With HSE06 + spin-orbit coupling, we obtain for mobile holes (h⁺) in L-SbOF an absolute Seebeck coefficient S(T = 600 K) at doping level N = 1e+18 cm⁻³ of 616 uV/K, an absolute Seebeck coefficient S(T = 600 K) at doping level N = 1e+19 cm⁻³ of 418 uV/K, an absolute Seebeck coefficient S(T = 600 K) at doping level N = 1e+20 cm⁻³ of 225 uV/K and an absolute Seebeck coefficient S(T = 600 K) at doping level N = 1e+21 cm⁻³ of 72 uV/K.
With r²SCAN + spin-orbit coupling, we obtain for electrons in MgZrN2 [Pnma] an absolute Seebeck coefficient S(T = 600 K) at doping level N = 1e+18 cm⁻³ of -586 uV/K, an absolute Seebeck coefficient S(T = 600 K) at doping level N = 1e+19 cm⁻³ of -389 uV/K, an absolute Seebeck coefficient S(T = 600 K) at doping level N = 1e+20 cm⁻³ of -197 uV/K and an absolute Seebeck coefficient S(T = 600 K) at doping level N = 1e+21 cm⁻³ of -63 uV/K.
With HSE06 + spin-orbit coupling, we obtain for holes in Y3NTe3 [P21/c] an absolute Seebeck coefficient S(T = 600 K) at doping level N = 1e+18 cm⁻³ of 477 uV/K, an absolute Seebeck coefficient S(T = 600 K) at doping level N = 1e+19 cm⁻³ of 284 uV/K, an absolute Seebeck coefficient S(T = 600 K) at doping level N = 1e+20 cm⁻³ of 122 uV/K and an absolute Seebeck coefficient S(T = 600 K) at doping level N = 1e+21 cm⁻³ of 45 uV/K.
With r²SCAN + spin-orbit coupling, we obtain for mobile holes (h⁺) in anticotunnite Mg₂Si (remark: The undoped crystal's own electrons and holes change the coefficient by 10 μV/K or more up to 10²¹ per cm³ at 300 K, up to 10²¹ at 600 K and up to 10²¹ at 900 K, and the second set's often at heavier doping and lower temperature too. Those values hang on the overlap, and on giving electrons and holes the same relaxation time. r2SCAN can close a real gap) an absolute Seebeck coefficient S(T = 600 K) at doping level N = 1e+18 cm⁻³ of 10 uV/K, an absolute Seebeck coefficient S(T = 600 K) at doping level N = 1e+19 cm⁻³ of 10 uV/K, an absolute Seebeck coefficient S(T = 600 K) at doping level N = 1e+20 cm⁻³ of 13 uV/K and an absolute Seebeck coefficient S(T = 600 K) at doping level N = 1e+21 cm⁻³ of 28 uV/K.
With HSE06 + spin-orbit coupling, we obtain for electrons as charge carriers in MgSb₂Te₄ [R3̄m] an absolute Seebeck coefficient S(T = 600 K) at doping level N = 1e+18 cm⁻³ of -452 uV/K, an absolute Seebeck coefficient S(T = 600 K) at doping level N = 1e+19 cm⁻³ of -286 uV/K, an absolute Seebeck coefficient S(T = 600 K) at doping level N = 1e+20 cm⁻³ of -186 uV/K and an absolute Seebeck coefficient S(T = 600 K) at doping level N = 1e+21 cm⁻³ of -97 uV/K.
With HSE06 + spin-orbit coupling, we obtain for electrons as charge carriers in Na₂GeTeO₆ [P3̄1c] an absolute Seebeck coefficient S(T = 600 K) at doping level N = 1e+18 cm⁻³ of -487 uV/K, an absolute Seebeck coefficient S(T = 600 K) at doping level N = 1e+19 cm⁻³ of -292 uV/K and an absolute Seebeck coefficient S(T = 600 K) at doping level N = 1e+20 cm⁻³ of -121 uV/K.
Calculations on mobile holes (h⁺) in Ga₂Al₂As₂O₉ [Pbam] with HSE06 + spin-orbit coupling yield an absolute Seebeck coefficient S(T = 600 K) at doping level N = 1e+18 cm⁻³ of 815 uV/K, an absolute Seebeck coefficient S(T = 600 K) at doping level N = 1e+19 cm⁻³ of 617 uV/K, an absolute Seebeck coefficient S(T = 600 K) at doping level N = 1e+20 cm⁻³ of 419 uV/K and an absolute Seebeck coefficient S(T = 600 K) at doping level N = 1e+21 cm⁻³ of 220 uV/K.
Calculations on mobile holes (h⁺) in InGeS₃ [P3̄1m] with r²SCAN + spin-orbit coupling yield an absolute Seebeck coefficient S(T = 600 K) at doping level N = 1e+18 cm⁻³ of 708 uV/K, an absolute Seebeck coefficient S(T = 600 K) at doping level N = 1e+19 cm⁻³ of 509 uV/K, an absolute Seebeck coefficient S(T = 600 K) at doping level N = 1e+20 cm⁻³ of 311 uV/K and an absolute Seebeck coefficient S(T = 600 K) at doping level N = 1e+21 cm⁻³ of 118 uV/K.
With r²SCAN + spin-orbit coupling, we obtain for mobile holes (h⁺) in Na₂ZnGe₂S₆ [Cc] an absolute Seebeck coefficient S(T = 600 K) at doping level N = 1e+18 cm⁻³ of 682 uV/K, an absolute Seebeck coefficient S(T = 600 K) at doping level N = 1e+19 cm⁻³ of 484 uV/K, an absolute Seebeck coefficient S(T = 600 K) at doping level N = 1e+20 cm⁻³ of 291 uV/K and an absolute Seebeck coefficient S(T = 600 K) at doping level N = 1e+21 cm⁻³ of 122 uV/K.
Calculations on electrons as charge carriers in Sr₂CaP₂ [Cmc2₁] with r²SCAN + spin-orbit coupling yield an absolute Seebeck coefficient S(T = 600 K) at doping level N = 1e+18 cm⁻³ of -511 uV/K, an absolute Seebeck coefficient S(T = 600 K) at doping level N = 1e+19 cm⁻³ of -316 uV/K, an absolute Seebeck coefficient S(T = 600 K) at doping level N = 1e+20 cm⁻³ of -150 uV/K and an absolute Seebeck coefficient S(T = 600 K) at doping level N = 1e+21 cm⁻³ of -79 uV/K.
Calculations on holes in Ga2AlSb3 [I-4m2] with HSE06 + spin-orbit coupling yield an absolute Seebeck coefficient S(T = 600 K) at doping level N = 1e+18 cm⁻³ of 499 uV/K, an absolute Seebeck coefficient S(T = 600 K) at doping level N = 1e+19 cm⁻³ of 304 uV/K and an absolute Seebeck coefficient S(T = 600 K) at doping level N = 1e+20 cm⁻³ of 135 uV/K.
Calculations on mobile holes (h⁺) in MgGaN [P4/nmm] with r²SCAN + spin-orbit coupling (remark: The undoped crystal's own electrons and holes change the coefficient by 10 μV/K or more up to 10²¹ per cm³ at 300 K, up to 10²¹ at 600 K and up to 10²¹ at 900 K, and the second set's often at heavier doping and lower temperature too. Those values, of which some even have their sign reversed, hang on the overlap, and on giving electrons and holes the same relaxation time. r2SCAN can close a real gap) yield an absolute Seebeck coefficient S(T = 600 K) at doping level N = 1e+18 cm⁻³ of -4 uV/K, an absolute Seebeck coefficient S(T = 600 K) at doping level N = 1e+19 cm⁻³ of -4 uV/K, an absolute Seebeck coefficient S(T = 600 K) at doping level N = 1e+20 cm⁻³ of -4 uV/K and an absolute Seebeck coefficient S(T = 600 K) at doping level N = 1e+21 cm⁻³ of -4 uV/K.
With HSE06 + spin-orbit coupling, we obtain for mobile holes (h⁺) in K(NH₃)₂NH₂ [C222₁] an absolute Seebeck coefficient S(T = 600 K) at doping level N = 1e+18 cm⁻³ of 807 uV/K, an absolute Seebeck coefficient S(T = 600 K) at doping level N = 1e+19 cm⁻³ of 609 uV/K, an absolute Seebeck coefficient S(T = 600 K) at doping level N = 1e+20 cm⁻³ of 410 uV/K and an absolute Seebeck coefficient S(T = 600 K) at doping level N = 1e+21 cm⁻³ of 211 uV/K.
With r²SCAN + spin-orbit coupling, we obtain for electrons as charge carriers in Nb(S₂)(P₂S₆) [Cmce] an absolute Seebeck coefficient S(T = 600 K) at doping level N = 1e+18 cm⁻³ of -684 uV/K, an absolute Seebeck coefficient S(T = 600 K) at doping level N = 1e+19 cm⁻³ of -486 uV/K, an absolute Seebeck coefficient S(T = 600 K) at doping level N = 1e+20 cm⁻³ of -289 uV/K and an absolute Seebeck coefficient S(T = 600 K) at doping level N = 1e+21 cm⁻³ of -102 uV/K.
Calculations on mobile holes (h⁺) in InTa₃O₉ [P2₁/m] with HSE06 + spin-orbit coupling yield an absolute Seebeck coefficient S(T = 600 K) at doping level N = 1e+18 cm⁻³ of 799 uV/K, an absolute Seebeck coefficient S(T = 600 K) at doping level N = 1e+19 cm⁻³ of 600 uV/K, an absolute Seebeck coefficient S(T = 600 K) at doping level N = 1e+20 cm⁻³ of 403 uV/K and an absolute Seebeck coefficient S(T = 600 K) at doping level N = 1e+21 cm⁻³ of 211 uV/K.
Calculations on mobile holes (h⁺) in ZnAl₂Se₄ [I4̄] with r²SCAN + spin-orbit coupling yield an absolute Seebeck coefficient S(T = 600 K) at doping level N = 1e+18 cm⁻³ of 722 uV/K, an absolute Seebeck coefficient S(T = 600 K) at doping level N = 1e+19 cm⁻³ of 524 uV/K, an absolute Seebeck coefficient S(T = 600 K) at doping level N = 1e+20 cm⁻³ of 330 uV/K and an absolute Seebeck coefficient S(T = 600 K) at doping level N = 1e+21 cm⁻³ of 158 uV/K.